Computed values

We ran r2SCAN on HSE06 geometries on a vacancy of O next to a vacancy of O in hexagonal La2O3 (space group P-3m1) (charge -2, spin 1, on the O site with 6 La at a mean 2.73 Å and the O site with 4 La at a mean 2.39 Å, about Cs symmetry, nucleus: La with 7 O at 2.35 to 2.80 Å, 5.36 Å from the atom with the most spin, mean of 2 alike) (remark: hardly checked against measurements for such a metal; the orbital term is left out, and may be large; the isotropic part lacks core polarization) and found that its isotropic ¹³⁹La hyperfine coupling a is -8.87 MHz and its axial ¹³⁹La hyperfine coupling b (A∥ = a + 2b) is 0.76 MHz.